Simulation summary

NbMo3 (space group #71) was studied in PBEsol (remark: without LO-TO splitting), where its maximum zone-center phonon frequency (no LO-TO splitting) equals 269 1/cm. Within PBEsol, Sc3InO (space group #221) (remark: without LO-TO splitting) is found to have a maximum zone-center phonon frequency (no LO-TO splitting) of 468 1/cm. Within LDA, CdMg3O4 (space group #65) (remark: without LO-TO splitting) is found to have a maximum zone-center phonon frequency (no LO-TO splitting) of 588 1/cm. Within rVV10, ZrSnS2Se2 (space group #8) (remark: without LO-TO splitting) is found to have a maximum zone-center phonon frequency (no LO-TO splitting) of 307 1/cm. AuAg2Zn (space group #123) was studied in PBEsol (remark: without LO-TO splitting), where its maximum zone-center phonon frequency (no LO-TO splitting) equals 179 1/cm. ZnSnF6 (space group #225) was studied in PBEsol (remark: without LO-TO splitting), where its maximum zone-center phonon frequency (no LO-TO splitting) equals 632 1/cm. Within HSE06, RuSn2 (space group #140) (under biaxial strain of +1% in the (110) plane) (remark: without LO-TO splitting) is found to have a maximum zone-center phonon frequency (no LO-TO splitting) of 230 1/cm. Within SevenNet-l3i5 (machine-learned potential), EuNiGe3 (space group #107) (remark: without LO-TO splitting) is found to have a maximum zone-center phonon frequency (no LO-TO splitting) of 257 1/cm.